DFT results

compound & theory & remark & adsorption energy relative to the free atom (negative = bound) [eV] \\
\hline
N/Ir(110) (single adatom) & PBEsol & not checked against measurements & -6.272 \\
Ti/Al(100) (single adatom) & r2SCAN+rVV10 & this method missed its lab check on metal adatoms; functionals disagree on its spin & -3.483 \\
Os/Ru(10-10) (single adatom) & RPBE & the same calculation in r2SCAN+rVV10 missed its lab check on metal adatoms; the program warned about an electronic state; functionals disagree on its spin; the slab's magnetism may be an artefact & -6.122 \\